| compound | symmetry | method | result |
|---|---|---|---|
| BaNiAuGa$_{2}$ intermetallic | No. 129 | r²SCAN | volume per atom 21.1 Å3/atom |
| Ni$_{6}$Cu$_{5}$Zn intermetallic | No. 71 | r²SCAN | plasma frequency ω$_{p}$ 5.42 eV; Fermi-surface rms average of v$_{F}$ 4.07 ×10⁵ m/s; ρλ 7.91 ×10⁻¹⁶ Ω m²; minimum plasma frequency 5.34 eV; ω$_{p}$,max 5.55 eV; ρ × λ (best axis) 7.34 ×10⁻¹⁶ Ω m² |
| Al4 Ir1 Ni1 Sr2 | Amm2 | r²SCAN | Ni–Al nearest-neighbor distance 2.46 Å; Ir–Al nearest-neighbor distance 2.54 Å; Sr–Ni nearest-neighbor distance 3.03 Å; Sr–Ir nearest-neighbor distance 3.06 Å |
| nickel titanium telluride (NiTi$_{4}$Te$_{8}$) | No. 12 | r²SCAN+rVV10 | total magnetic moment per atom 0.00 Bohr magnetons per atom |